Simulation summary

Q: What does r²SCAN+U shifted to the HSE06 gap give for Mg30ZnCrO32 [P4/mmm]?
A: The direct absorption edge (α = 1 μm⁻¹) is 4.22 eV, the calculated optical absorption onset relative to Eg is 1.47 eV, the direct absorption edge (α = 10 μm⁻¹) is 6.91 eV, the 589 nm absorption coefficient due to k-conserving transitions is 0.00 per μm and the ideal PCE at 0.5 μm absorber thickness (direct transitions only) is 0.8 %.

Task: estimate the r²SCAN shifted to the HSE06 gap result for NaPbClF2 [Cmcm, no. 63].
Answer: direct absorption edge (α = 1 μm⁻¹) 5.70 eV, calculated optical absorption onset relative to Eg 0.39 eV, direct absorption edge (α = 10 μm⁻¹) 5.90 eV, 589 nm absorption coefficient due to k-conserving transitions 0.00 per μm and ideal PCE at 0.5 μm absorber thickness (direct transitions only) 0.0 %

Task: estimate the r²SCAN+rVV10 shifted to the HSE06 gap result for Cs4GeSe4 [P42/nmc, no. 137].
Answer: direct absorption edge (α = 1 μm⁻¹) 3.22 eV, calculated optical absorption onset relative to Eg 0.27 eV, direct absorption edge (α = 10 μm⁻¹) 3.46 eV, 589 nm absorption coefficient due to k-conserving transitions 0.00 per μm and ideal PCE at 0.5 μm absorber thickness (direct transitions only) 2.9 %

Task: estimate the r²SCAN shifted to the HSE06 gap result for SrSiN2 [I-42d, no. 122].
Answer: direct absorption edge (α = 1 μm⁻¹) 4.85 eV, calculated optical absorption onset relative to Eg 0.21 eV, direct absorption edge (α = 10 μm⁻¹) 5.06 eV, 589 nm absorption coefficient due to k-conserving transitions 0.00 per μm and ideal PCE at 0.5 μm absorber thickness (direct transitions only) 0.0 %

Q: What does r²SCAN shifted to the HSE06 gap with spin–orbit coupling give for KCaSbI6 [P312, no. 149]?
A: The direct absorption edge (α = 1 μm⁻¹) is 2.79 eV, the calculated optical absorption onset relative to Eg is 0.03 eV, the direct absorption edge (α = 10 μm⁻¹) is 2.93 eV, the 589 nm absorption coefficient due to k-conserving transitions is 0.00 per μm and the ideal PCE at 0.5 μm absorber thickness (direct transitions only) is 7.1 %.

Q: What does r²SCAN+U shifted to the HSE06 gap give for CaFe3O(PO4)3 [P21/m, no. 11]?
A: The direct absorption edge (α = 1 μm⁻¹) is 3.59 eV, the calculated optical absorption onset relative to Eg is 0.25 eV, the direct absorption edge (α = 10 μm⁻¹) is 3.95 eV, the 589 nm absorption coefficient due to k-conserving transitions is 0.00 per μm and the ideal PCE at 0.5 μm absorber thickness (direct transitions only) is 0.9 %.

Q: What does r²SCAN shifted to the HSE06 gap give for HfTa(PO4)3 [R3c, no. 161]?
A: The direct absorption edge (α = 1 μm⁻¹) is 5.58 eV, the calculated optical absorption onset relative to Eg is 0.04 eV, the direct absorption edge (α = 10 μm⁻¹) is 5.86 eV, the 589 nm absorption coefficient due to k-conserving transitions is 0.00 per μm and the ideal PCE at 0.5 μm absorber thickness (direct transitions only) is 0.0 %.

Task: estimate the r²SCAN+rVV10 shifted to the HSE06 gap result for C4H18Cl2CuN10O2 [P-1, no. 2].
Answer: direct absorption edge (α = 1 μm⁻¹) 6.16 eV, calculated optical absorption onset relative to Eg 1.79 eV, direct absorption edge (α = 10 μm⁻¹) 7.24 eV, 589 nm absorption coefficient due to k-conserving transitions 0.00 per μm and ideal PCE at 0.5 μm absorber thickness (direct transitions only) 0.0 %

Task: estimate the r²SCAN+rVV10 shifted to the HSE06 gap result for Y2TeS2 [Immm, no. 71].
Answer: direct absorption edge (α = 1 μm⁻¹) 2.84 eV, calculated optical absorption onset relative to Eg 0.27 eV, direct absorption edge (α = 10 μm⁻¹) 2.96 eV, 589 nm absorption coefficient due to k-conserving transitions 0.00 per μm and ideal PCE at 0.5 μm absorber thickness (direct transitions only) 5.7 %

Task: estimate the r²SCAN shifted to the HSE06 gap result for LiV3O6(TeO3)2 [P-1, no. 2].
Answer: direct absorption edge (α = 1 μm⁻¹) 3.17 eV, calculated optical absorption onset relative to Eg 0.06 eV, direct absorption edge (α = 10 μm⁻¹) 3.28 eV, 589 nm absorption coefficient due to k-conserving transitions 0.00 per μm and ideal PCE at 0.5 μm absorber thickness (direct transitions only) 3.0 %

Q: What does r²SCAN+rVV10 shifted to the HSE06 gap give for GeClF [P1, no. 1]?
A: The direct absorption edge (α = 1 μm⁻¹) is 5.22 eV, the calculated optical absorption onset relative to Eg is 0.05 eV, the direct absorption edge (α = 10 μm⁻¹) is 5.28 eV, the 589 nm absorption coefficient due to k-conserving transitions is 0.00 per μm and the ideal PCE at 0.5 μm absorber thickness (direct transitions only) is 0.0 %.

Q: What does r²SCAN+rVV10 shifted to the HSE06 gap give for C4H2N5NaO [P21/c, no. 14]?
A: The direct absorption edge (α = 1 μm⁻¹) is 5.13 eV, the calculated optical absorption onset relative to Eg is 0.08 eV, the direct absorption edge (α = 10 μm⁻¹) is 5.16 eV, the 589 nm absorption coefficient due to k-conserving transitions is 0.00 per μm and the ideal PCE at 0.5 μm absorber thickness (direct transitions only) is 0.0 %.

Task: estimate the r²SCAN shifted to the HSE06 gap result for tridymite-type AlPO4 [P63mc, no. 186].
Answer: direct absorption edge (α = 1 μm⁻¹) 8.98 eV, calculated optical absorption onset relative to Eg 1.86 eV, direct absorption edge (α = 10 μm⁻¹) 9.56 eV, 589 nm absorption coefficient due to k-conserving transitions 0.00 per μm and ideal PCE at 0.5 μm absorber thickness (direct transitions only) 0.0 %

Task: estimate the r²SCAN+rVV10 shifted to the HSE06 gap result for C8H14N4O4S2Zn [C2/c, no. 15].
Answer: direct absorption edge (α = 1 μm⁻¹) 3.90 eV, calculated optical absorption onset relative to Eg 0.11 eV, direct absorption edge (α = 10 μm⁻¹) 5.42 eV, 589 nm absorption coefficient due to k-conserving transitions 0.00 per μm and ideal PCE at 0.5 μm absorber thickness (direct transitions only) 0.1 %

Task: estimate the r²SCAN shifted to the HSE06 gap with spin–orbit coupling result for NaLi2TlI4 [I-42m, no. 121].
Answer: direct absorption edge (α = 1 μm⁻¹) 3.72 eV, calculated optical absorption onset relative to Eg 0.30 eV, direct absorption edge (α = 10 μm⁻¹) 3.73 eV, 589 nm absorption coefficient due to k-conserving transitions 0.00 per μm and ideal PCE at 0.5 μm absorber thickness (direct transitions only) 0.4 %

Task: estimate the r²SCAN+rVV10 shifted to the HSE06 gap result for RbPaOBr4 [C2/m, no. 12].
Answer: direct absorption edge (α = 1 μm⁻¹) 4.11 eV, calculated optical absorption onset relative to Eg 0.36 eV, direct absorption edge (α = 10 μm⁻¹) 4.23 eV, 589 nm absorption coefficient due to k-conserving transitions 0.00 per μm and ideal PCE at 0.5 μm absorber thickness (direct transitions only) 0.0 %